Calculated properties

formula, case, functional, remark, result
P4/mmm NbIr(100) on P4/nmm BiOF(001), -, r2SCAN+rVV10, -, minimum distance across the interface d_min 2.12 angstrom; interface dipole Δ -1.45 eV
SiO₂/Si(110) abrupt interface with C substituted for Si, sheet concentration of 1.59×10¹⁴ atoms/cm², r2SCAN, energies inside the oxide are probably several eV too high; an idealized interface; this method failed its lab check, "ΔE (substituting for O in bulk SiO₂, relative to the main interface site) 3.45 eV"